Calculations on c-CCCH(O)CHCHCH/Ru(101̄5) with optB88-vdW//rev-vdW-DF2 (remark: the same calculation in rev-vdW-DF2 missed its lab check) yield a formation energy E_f with respect to gaseous H₂O, CH₄ and H₂ of 5.40 eV.